Crystal, Symmetry, Case, Method, Remark, Result
monoclinic Pt4HfS2Se8, Cm, -, HSEsol, -, calculated band gap 0.46 eV
monoclinic Y4SiAsS2, P2/m, "Ge(Si), 1 in 4", PBEsol, -, substitution energy E_sub -0.34 eV
cubic CrNb3(110) slab, Fm-3m, 4.5 Å film, HSE06, -, N(E) within ~0.2 eV of EF 1.046 states/eV per atom
monoclinic BiLaO2Se, P2_1/m, -, HSE12s, -, calculated band gap 3.09 eV
tetragonal Au6CaSi2, P4/mmm, "Si(Au)^0 (8-fold site), 36-atom cell", optB88-vdW, -, N(E) within ~0.4 eV of EF 0.312 states/eV per atom
orthorhombic ZnCaSrS3, Cmcm, -, HSE06, -, optical absorption threshold at 10 per micron 4.710 eV; 589 nm reflectivity 14.92 %; index of refraction n for 589 nm light 2.259; 589 nm extinction coefficient 0.000; index of refraction n for 193 nm light 2.645; 193 nm extinction coefficient 1.726
monoclinic Co2MoTi3SiGe2, Pm, -, LDA, doubtful: it includes the strain energy of another functional's geometry, energy relative to the composition-weighted average of Ti3MoCo2Si3 and Ti3MoCo2Ge3 in their Amm2 forms 13.22 meV/atom
CaYIr4, F-43m, "neutral B interstitial, 24-atom cell, from the pure elements", r2SCAN, -, formation energy 1.43 eV